Calculated properties

Ir on Ge's site in Ge4SeS3 (P-1) (an ordered alloy, on the 2i site with 2 S + 1 Se neighbours at a mean 2.48 Å) was studied in r²SCAN+rVV10, where its nearest-neighbour distance dNN of Ir (neighbour: S), charge +1 equals 2.37 angstrom, its displacement of Ir from the lattice site in charge state +1 equals 0.91 angstrom, its nearest-neighbour distance dNN of Ir (neighbour: S), charge 0 equals 2.35 angstrom, its displacement of Ir from the lattice site in charge state 0 equals 0.90 angstrom, its nearest-neighbour distance dNN of Ir (neighbour: S), charge -1 equals 2.34 angstrom and its displacement of Ir from the lattice site in charge state -1 equals 0.92 angstrom.